dissociative ionization of gaseous InHCl into InH + Cl⁺ + 2 e⁻ by electron impact by CCSD(T)//ωB97X-D3(BJ) (remark: not checked against measurements) -> thermochemical threshold at 0 K 15.52 eV
a-SiBCN containing 8 at.% H (Si₂₈B₂₄N₅₄C₈H₁₀ cell), reaction Si-C + HF → Si-F + H-C of one molecule with one Si-C bond, one bond selected for low ETS, r = 1.9 Å, θ(Si–C–X) = 91°/109°/118°, nearest neighbors of attacked Si: 3 N and 1 C, of leaving C: 2 B and 2 Si by r2SCAN+rVV10 (remark: the glass is a bond-switching model; this glass's gap and easiest reactions may be those of defects; the molecule splits at another bond first; the attacked bond doesn't fully break) -> zero-point energy correction to the reaction energy (relative to the free gas and the empty glass) 0.07 eV
hydroxylated monoclinic HfO₂(1̄11) surface (2.3 terminal OH/nm², 2.3 bridging OH/nm²), surface Hf atom (bonded to 6 O, and to Cl of the adsorbate; 1.6 Å below the adsorbate-free surface's top heavy atom; one of 3 alike) beside reacted Si2Cl6 (split into Cl5Si2 (on Hf and O) and Cl (on Hf)), at a coverage of 0.76/nm² by HSE06 ΔSCF on r2SCAN+rVV10 geometries (remark: its lab check passed, but had no case like this; its calibration, in a metal, may not carry over; other products may be lower; less sure for a transition metal in a compound) -> Hf 4f7/2 BE (vs. E_vac of the adsorbate-free surface, one-point calibration to experiment) 21.54 eV
gas-phase dissociative electron attachment e⁻ + W(O)Me → WO⁻ + CH3 by CCSD(T)//ωB97X-D3(BJ) (remark: not checked against measurements) -> thermochemical threshold at 0 K 1.60 eV
β-Si₃N₄ (0001) surface with NH₂ and NH densities of 6.0 and 6.0 nm⁻², respectively, reaction N-H* + Mo(NtBu)2(NMe2)2 → N-Mo(NtBu)2(NMe2)* + HNMe2 (first ligand exchange), A = 1.50 nm² per surface cell by rev-vdW-DF2//r2SCAN+rVV10 (remark: not checked against measurements; includes a rearrangement after desorption) -> desorption energy E_des (gaseous product) -0.27 eV
heavily La-doped In₂O₃ (Ia-3) with 3.12% substitution on the In sublattice (9.5×10²⁰ cm⁻³), neutral dopant in a periodic supercell, site coordinated by 6 O, undoped r2SCAN lattice parameters, site symmetry 2, without SOC by HSE06 on r2SCAN geometries (remark: this method missed its lab check; another form is close in energy, and other methods may prefer it) -> theoretical shift in bandgap energy from the undoped to the doped crystal (host-like band edges) 0.134 eV
hexafluorobutadiene adsorbed on hydroxylated wurtzite ZnO(10-10), with 3.0 terminal OH, 3.0 bridging OH and 3.0 H2O per nm², undissociated, 0.75 molecules/nm² by r2SCAN+rVV10 (remark: at best metastable, as a reacted form is lower in r2SCAN+rVV10) -> shortest O-H···F hydrogen bond length, from surface H to acceptor F 2.19 Å, largest adsorption-induced change in C-F bond length 0.010 Å
amorphous AlF3, top Al atom (originally bonded to 5 F) carrying 1 acac (the surface has 1 F fewer), 1.39 nm² cell by r2SCAN+rVV10 (remark: one site of one small amorphous model) -> Bader charge of the Al atom 2.64 e, total ligand charge from Bader analysis -0.83 e, Δz of the Al atom (positive outward) 0.14 Å, shortest surface bond of the Al atom 1.81 Å, no. of Al-surface bonds left 4